DFT results

With DFT-PBEsol, we obtain for a film, in (100) orientation, of SnGeSiN4 (film thickness ~14 Å, plane indexed on the ordered lattice, Pb replacing the outermost Sn atoms) a mean distance to the nearest neighbour of 1.816 Å, a height between the outermost atoms of 12.80 Å and a distance from a replaced site to the nearest atom of the rest of the film of 2.128 Å.